## CuAl$_{2}$Se$_{3}$I [Cm]
r²SCAN results
length of lattice vector a: 13.19 Å
cell length b: 3.898 Å
c-axis lattice parameter: 7.007 Å
calculated density: 4.496 g/cm^3
average distance from each atom to its closest neighbor: 2.420 Å
β (conventional cell): 99.28 °

## Sn$_{3}$GeS$_{2}$Se$_{6}$ [P3m1]
r²SCAN+D3(BJ) results
length of lattice vector a: 3.729 Å
c-axis lattice parameter: 24.53 Å
calculated density: 5.435 g/cm^3
average distance from each atom to its closest neighbor: 2.632 Å
minimum distance from Sn to its nearest neighbors: 2.595 Å
distance from Sn to its farthest first-shell neighbor: 2.686 Å

## Na2HgSiS4 [I-42m], -3% uniaxial strain along [110]
HSE results
length of lattice vector a: 5.459 Å
c-axis lattice parameter: 12.90 Å
calculated density: 3.483 g/cm^3
average distance from each atom to its closest neighbor: 2.328 Å
minimum distance from Na to its nearest neighbors: 2.716 Å
distance from Na to its farthest first-shell neighbor: 2.717 Å

## SnGeSTe [R3m], +0.8% biaxial strain in the (0001) plane
GGA-PBEsol results
length of lattice vector a: 4.141 Å
c-axis lattice parameter: 20.33 Å
calculated density: 5.790 g/cm^3
average distance from each atom to its closest neighbor: 2.797 Å
minimum distance from S to its nearest neighbors: 2.752 Å
distance from S to its farthest first-shell neighbor: 2.915 Å

## MgZnO$_{2}$ [P-3m1], ε_[0001] = +0.5%, uniaxial
r²SCAN results
length of lattice vector a: 2.993 Å
c-axis lattice parameter: 14.76 Å
calculated density: 5.296 g/cm^3
average distance from each atom to its closest neighbor: 2.115 Å
minimum distance from O to its nearest neighbors: 2.095 Å
distance from O to its farthest first-shell neighbor: 2.143 Å

## RuNiGe2 [P4/mmm]
r²SCAN results
length of lattice vector a: 3.019 Å
c-axis lattice parameter: 5.750 Å
calculated density: 9.662 g/cm^3
average distance from each atom to its closest neighbor: 2.556 Å

## Ga$_{5}$AlAs$_{6}$ [P31m]
r²SCAN results
length of lattice vector a: 6.921 Å
c-axis lattice parameter: 6.588 Å
calculated density: 5.013 g/cm^3
average distance from each atom to its closest neighbor: 2.452 Å

## K2PtS2 [Cmc21]
r²SCAN results
length of lattice vector a: 3.625 Å
cell length b: 11.57 Å
c-axis lattice parameter: 11.87 Å
calculated density: 4.503 g/cm^3
average distance from each atom to its closest neighbor: 2.701 Å
minimum distance from K to its nearest neighbors: 3.140 Å